Calculated properties

crystal & system & method & remark & result \\
\hline
HCOOH coadsorbed with EtCp on Ru(0001) (EtCp preadsorbed at 1.3 nm⁻²) & 1.59 nm² cell & r2SCAN+rVV10//rev-vdW-DF2 & the same calculation in rev-vdW-DF2 missed its lab check on clean surfaces & adsorption energy (negative values indicate binding) -0.92 eV \\
EtOH adsorbed on bare InP(110) & coverage 0.68 per nm², intact & RPBE-D3//r2SCAN+rVV10 & the same calculation in r2SCAN+rVV10 missed its lab check & E_ads (negative for stable adsorption) -0.82 eV \\
SiMe3(NMe2) adsorbed on hydroxylated monoclinic HfO2(-111), with 2.3 terminal OH, 2.3 bridging OH and 2.3 H2O per nm² & coverage 0.76 per nm², intact & rev-vdW-DF2//r2SCAN+rVV10 & not checked against measurements & E_ads (negative for stable adsorption) -0.66 eV \\
TaCl5 on clean Rh(111) & coverage 1.01 per nm², intact & rev-vdW-DF2 & the same calculation in r2SCAN+rVV10 missed its lab check & E_ads (negative for stable adsorption) -2.99 eV \\